Simulation summary

1. monoclinic TiV2NbO8 [C2/m], (010)-plane biaxial strain: +2.4%: MACE-MPA-0 (machine-learned potential) energy difference ΔE with respect to the unstrained lattice 9.570 meV per atom, avg. in-plane stress (+ = tension) 5.682 GPa
2. tetragonal TiBrCl [P4/nmm]: DFT (PBE) formation energy from the elements -1.04 eV atom⁻¹
3. scheelite-type ZrSiO4, (001) plane strained biaxially by +1%, remaining dimensions unchanged: DFT (PBE) energy difference ΔE with respect to the unstrained lattice 3.286 meV per atom, avg. in-plane stress (+ = tension) 5.657 GPa
4. HfCo2 [Fd-3m], -1.5% biaxial strain in the (001) plane: MACE-MPA-0 (machine-learned potential) energy difference ΔE with respect to the unstrained lattice 4.053 meV per atom, avg. in-plane stress (+ = tension) -3.232 GPa
5. zinc blende GaN, keeping the AlN lattice: DFT (PBE) average high-frequency dielectric constant 5.546, long-wavelength index of refraction (isotropic average) 2.355, optical anisotropy Δn (ne − no) 0.000 [measured: unstrained GaN (sphalerite, F-43m): refractive index 2.3 (298 K, average between LO phonon and gap (n infinity)); unstrained GaN (zinc blende, F-43m): electronic permittivity 5.35 (single crystal, 300 K)]
6. trigonal ordered In0.5Al0.5N [P3m1], keeping the GaAlN2 lattice: B3LYP theoretical band gap Eg 2.40 eV [measured: In0.5Al0.5N (alloy, wurtzite, P63mc): optical gap 2.56 eV (film, sputtered on sapphire, degenerate n-type 10^20-10^21 cm-3, Burstein-Moss shifted)]
7. monoclinic LiMnSeTe [Cm], -3% strain applied along the [100] axis: DFT (PBEsol) distance from selenium to the furthest atom in its first coordination sphere 2.519 Å, avg. transverse strain εT 1.171 %
8. orthorhombic TiNiAl2 [Pmc2_1], (100)-plane biaxial strain: +2%: PET-MAD-S 1.6 (machine-learned potential) volume per atom 14.5 Å^3/atom
9. trigonal HfSi3C2Ge2 [P3m1]: rev-vdW-DF2 density of states within about 0.2 eV of the Fermi energy 0.346 states/eV per atom
10. cubic Pb3HgVP4 [P-43m]: DFT (PBE) (remark: doubtful) density of states within about 0.2 eV of the Fermi energy 0.459 states/eV per atom
11. cubic ordered Sn0.375Ge0.625 [P-43m]: MACE-MPA-0 (machine-learned potential) bulk modulus B 53 GPa
12. RuCoPt2Si8 [P2/m]: DFT (PBE) theoretical band gap Eg 0.00 eV